DFT results

Within transition-state theory with Eckart tunneling on ωB97M-V//ωB97X-D3(BJ), Mo(CH₂CHCH₂)₄ + Si₂H₆ → MoH(CH₂CHCH₂)₃ + CH₂CHCH₂SiH₂SiH₃ (gas-phase ligand exchange) (remark: not checked against measurements; part of the path wasn't followed, so the barrier may be higher) is found to have a base-10 logarithm of the high-pressure-limit probability of reaction per collision at 100 °C of -22.6, a base-10 logarithm of the high-pressure-limit probability of reaction per collision at 200 °C of -18.8, a base-10 logarithm of the high-pressure-limit probability of reaction per collision at 300 °C of -16.4 and a base-10 logarithm of the high-pressure-limit probability of reaction per collision at 400 °C of -14.7.
solid Ga(hfac)(Me)2 (molecular crystal, space group I41/a, 8 formula units per primitive cell, hypothetical packing copied from the In analogue, an ordered model of a disordered crystal) was studied in r2SCAN-D4//rev-vdW-DF2 (remark: the same calculation in rev-vdW-DF2 missed its lab check on differences between like compounds; melting and decomposition are ignored; this method overstates metal-organics' vapor pressures, on average over tenfold), where its common logarithm of the equilibrium vapor pressure in Pa at -75 °C equals -0.7, its common logarithm of the equilibrium vapor pressure in Pa at -25 °C equals 2.8, its common logarithm of the equilibrium vapor pressure in Pa at 25 °C equals 5.1 and its sublimation temperature at 1 Torr vapor pressure equals 236 K.